DFT results

Crystal & Symmetry & System & Theory & Remark & Reorganisation energy λ for q = 0, starting at the q = -1 equilibrium geometry [eV] & Huang–Rhys factor for lattice relaxation after the charge-state change -1 → 0, evaluated in charge state 0 & Effective phonon energy ħΩ in charge state 0, along the 0/-1 configuration coordinate [meV] & Reorganisation energy λ for q = -1, starting at the q = 0 equilibrium geometry [eV] & Huang–Rhys factor for lattice relaxation after the charge-state change 0 → -1, evaluated in charge state -1 & Effective phonon energy ħΩ in charge state -1, along the 0/-1 configuration coordinate [meV] \\
\hline
wurtzite AlN & P63mc & Cl on N's site, net spin 0 μB at charge 0 and 1 μB at charge -1 & HSE06 & such values missed their lab check & 0.78 & 14 & 46 & 0.71 & 13 & 47 \\